Simulation summary

When W₄S₃Se₅ (#156) (P3m1 ordered phase, 15% dissimilar pairs) is calculated with PET-OMAD-S+D3(BJ) (machine-learned potential), the energy relative to the P3m1 order with 30% unlike pairs is 3.246 meV/atom.